Q: What does r2SCAN-D4/SMD//B3LYP-D4 give for the aqueous cleavage of the Si-N bond of SiH(NH2)2-NHSiH3 (a cluster model of hydrogen-rich nitride or polysilazane) by OH⁻ (3 further explicit waters, etchant at 1 mol/L, associative path) (remark: this method missed its lab check)?
A: The free energy of the product complex with respect to the isolated reactants at 25 °C is -32.6 kJ mol⁻¹.

Q: What does ωB97M-V/C-PCM//B3LYP-D4 give for the H3PO4-induced splitting of the Si–N bond in a water-solvated silicon nitride cluster (Si(NH2)2(OH)-N(SiH3)2) (microsolvated by 3 extra waters, 1 mol/L etchant, associative route) (remark: this method missed its lab check)?
A: The free energy of the product complex with respect to the isolated reactants at 25 °C is -20.1 kJ mol⁻¹.

Q: What does r2SCAN-D4/SMD//B3LYP-D4 give for the rupture of the Si–N linkage upon HF2⁻ attack on SiF3–NHSiH3 (a molecular model of silicon nitride) in aqueous media (microsolvated by 3 extra waters, 1 mol/L etchant, associative route) (remark: this method missed its lab check)?
A: The free energy of the product complex with respect to the isolated reactants at 25 °C is -86.8 kJ mol⁻¹.

Task: estimate the LC-ωPBE-D3(BJ)/SMD//B3LYP-D4 result for the aqueous cleavage of the B-O bond of B(OH)2-OSi(OH)3 (a cluster model of borosilicate glass) by NH2OH (by its O) (microsolvated by 3 extra waters, 1 mol/L etchant, associative route) (remark: this method missed its lab check).
Answer: free energy of the product complex with respect to the isolated reactants at 25 °C 7.3 kJ mol⁻¹

Task: estimate the PBE0-D3(BJ)/SMD//B3LYP-D4 result for the Si–N scission reaction between F⁻ and a water-solvated silicon nitride cluster (SiF3-NHSiH3) (1 further explicit water, etchant at 1 mol/L, associative path) (remark: this method missed its lab check; with so few waters the separated reactants lie too high, so the etchant seems too reactive).
Answer: free energy of the product complex with respect to the isolated reactants at 25 °C -84.6 kJ mol⁻¹

Q: What does ωB97M-V/SMD//B3LYP-D4 give for Si–O bond cleavage in Si(OH)F2-OSi(OH)3 (a cluster model of SiO2) by HF2⁻ in aqueous solution (microsolvated by 3 extra waters, 1 mol/L etchant, associative route) (remark: this method missed its lab check)?
A: The free energy of the product complex with respect to the isolated reactants at 25 °C is -27.7 kJ mol⁻¹.

Task: estimate the r2SCAN-D4/SMD//B3LYP-D4 result for hydrolytic Si–N scission by the acid H3O⁺(aq) in a Si(NHSiH3)2(NH2)-NHSiH3 cluster representing silicon nitride (microsolvated by 3 extra waters, 1 mol/L etchant, associative route) (remark: this method missed its lab check).
Answer: free energy of the product complex with respect to the isolated reactants at 25 °C -63.0 kJ mol⁻¹

Q: What does ωB97M-V/C-PCM//B3LYP-D4 give for the breaking of the Sn-O bond by aqueous F⁻ in tin silicate modeled as the cluster Sn(OH)3-OSi(OH)3 (plus 3 explicit H2O, etchant conc. 1 M, route beginning with attachment of the incoming group to the metal) (remark: this method missed its lab check; includes the metal's uptake of water; the metal may hold too few waters; forms with a further bridge, which can be much lower, were left out)?
A: The free energy of the product complex with respect to the isolated reactants at 25 °C is -59.7 kJ mol⁻¹.

Q: What does r2SCAN-D4/SMD//B3LYP-D4 give for Si–Si bond rupture in aqueous medium with HF as the etching species (silicon represented by the cluster Si(OH)F2–SiH3) (microsolvated by 3 extra waters, 1 mol/L etchant, associative route) (remark: this method missed its lab check)?
A: The free energy of the product complex with respect to the isolated reactants at 25 °C is -94.0 kJ mol⁻¹.

Task: estimate the r2SCAN-D4/SMD//B3LYP-D4 result for the aqueous oxidation of the Ga-As bond of Ga(OH)2(H2O)-AsH2 (a cluster model of GaAs) by H2O2 (3 further explicit waters, etchant at 1 mol/L, multistep oxidation) (remark: this method missed its lab check; includes the metal's uptake of water; the metal may hold too few waters).
Answer: free energy of the product complex with respect to the isolated reactants at 25 °C -317.0 kJ mol⁻¹

Q: What does LC-ωPBE-D3(BJ)/SMD//B3LYP-D4 give for Si-Si bond hydrolysis (Si cluster model: Si(SiH3)2(OH)-SiH3, assisting base: ethylenediamine, solvent: water) (microsolvated by 3 extra waters, 1 mol/L etchant, associative route) (remark: this method missed its lab check)?
A: The free energy of the product complex with respect to the isolated reactants at 25 °C is -74.3 kJ mol⁻¹.

Q: What does PBE0-D3(BJ)/SMD//B3LYP-D4 give for the HF-assisted hydrolysis of the B–F bond of [B(OH)3-F]⁻ in aqueous solution (3 additional explicit water molecules, 1 M etchant, dissociative pathway) (remark: this method missed its lab check)?
A: The free energy of the product complex with respect to the isolated reactants at 25 °C is 26.1 kJ mol⁻¹.

Q: What does PBE0-D3(BJ)/SMD//B3LYP-D4 give for HF-induced Al–O bond scission in Al(OH)2(H2O)-OSi(OH)3 (a cluster representing aluminum silicate) in water (plus 3 explicit H2O, etchant conc. 1 M, route beginning with attachment of the incoming group to the metal) (remark: this method missed its lab check; includes the metal's uptake of water; the metal may hold too few waters; forms with a further bridge, which can be much lower, were left out)?
A: The free energy of the product complex with respect to the isolated reactants at 25 °C is -33.8 kJ mol⁻¹.

Task: estimate the r2SCAN-D4/SMD//B3LYP-D4 result for Si–Si bond rupture in aqueous medium with NH3 as the etching species (silicon represented by the cluster Si(SiH3)(OH)2–SiH3) (microsolvated by 3 extra waters, 1 mol/L etchant, associative route) (remark: this method missed its lab check).
Answer: free energy of the product complex with respect to the isolated reactants at 25 °C -52.7 kJ mol⁻¹

Task: estimate the r2SCAN-D4/SMD//B3LYP-D4 result for the aqueous cleavage of the Si-Si bond of Si(SiH3)(CH3)(OH)-SiH3 (a cluster model of silicon with carbon) by F⁻ (microsolvated by 3 extra waters, 1 mol/L etchant, associative route) (remark: this method missed its lab check).
Answer: free energy of the product complex with respect to the isolated reactants at 25 °C -62.9 kJ mol⁻¹

Q: What does DLPNO-CCSD(T)/CBS//B3LYP-D4 plus ωB97M-V/SMD solvation give for rupture of the silicon–carbon bond of the low-k organosilicate model compound SiF3-CH3 by the HF2⁻ anion in an aqueous medium (microsolvated by 4 extra waters, 1 mol/L etchant, associative route) (remark: this method missed its lab check)?
A: The free energy of the product complex with respect to the isolated reactants at 25 °C is -130.1 kJ mol⁻¹.

Q: What does LC-ωPBE-D3(BJ)/SMD//B3LYP-D4 give for the aqueous cleavage of the Si-C bond of Si(NH2)3-CH2SiH3 (a cluster model of SiCN) by water (3 further explicit waters, in pure water, associative path) (remark: this method missed its lab check)?
A: The free energy of the product complex with respect to the isolated reactants at 25 °C is -101.5 kJ mol⁻¹.

Q: What does PBE0-D3(BJ)/SMD//B3LYP-D4 give for Ge–O bond cleavage in Ge(OH)3-OGeH3 (a cluster model of GeO2) by F⁻ in aqueous solution (microsolvated by 3 extra waters, 1 mol/L etchant, associative route) (remark: this method missed its lab check)?
A: The free energy of the product complex with respect to the isolated reactants at 25 °C is 27.6 kJ mol⁻¹.

Task: estimate the ωB97M-V/SMD//B3LYP-D4 result for Ge–Si bond cleavage in Ge(OH)3-SiH3 (a cluster model of SiGe) by OH⁻ in aqueous solution (microsolvated by 3 extra waters, 1 mol/L etchant, associative route) (remark: this method missed its lab check).
Answer: free energy of the product complex with respect to the isolated reactants at 25 °C -26.8 kJ mol⁻¹

Task: estimate the PBE0-D3(BJ)/SMD//B3LYP-D4 result for the reaction TaO(OH)2-OTaO(OH)2 + CH3COOH (aq, Ta-O cleavage, Ta2O5 cluster model) (plus 3 explicit H2O, etchant conc. 1 M, route beginning with attachment of the incoming group to the metal) (remark: this method missed its lab check; includes the metal's uptake of water; the metal may hold too few waters; forms with a further bridge, which can be much lower, were left out).
Answer: free energy of the product complex with respect to the isolated reactants at 25 °C -43.0 kJ mol⁻¹

Q: What does r2SCAN-D4/SMD//B3LYP-D4 give for the aqueous cleavage of the Si-N bond of Si(NH2)3-NHBH2 (a cluster model of SiBN) by HF2⁻ (3 further explicit waters, etchant at 1 mol/L, associative path) (remark: this method missed its lab check)?
A: The free energy of the product complex with respect to the isolated reactants at 25 °C is -59.0 kJ mol⁻¹.

Q: What does r2SCAN-D4/SMD//B3LYP-D4 give for the aqueous cleavage of the Si-O bond of Si(CH2SiH3)(OH)2-OSiH3 (a cluster model of a low-k film or a silane's monolayer) by HF2⁻ (microsolvated by 3 extra waters, 1 mol/L etchant, associative route) (remark: this method missed its lab check)?
A: The free energy of the product complex with respect to the isolated reactants at 25 °C is 4.3 kJ mol⁻¹.

Task: estimate the r2SCAN-D4/SMD//B3LYP-D4 result for Ge–O bond cleavage in Ge(OH)3-OGeH3 (a cluster model of GeO2) by H2O2 in aqueous solution with the reagent's O–O bond left intact (microsolvated by 3 extra waters, 1 mol/L etchant, associative route) (remark: this method missed its lab check).
Answer: free energy of the product complex with respect to the isolated reactants at 25 °C 27.4 kJ mol⁻¹

Task: estimate the ωB97M-V/C-PCM//B3LYP-D4 result for Si–Si bond rupture in aqueous medium with F⁻ as the etching species (silicon represented by the cluster SiH2(OH)–SiH2SiH3) (microsolvated by 3 extra waters, 1 mol/L etchant, associative route) (remark: this method missed its lab check).
Answer: free energy of the product complex with respect to the isolated reactants at 25 °C -67.5 kJ mol⁻¹